Simulation summary

When HBO2 (space group P32) is calculated with HSE06, the computed Eg^dir is 10.00 eV.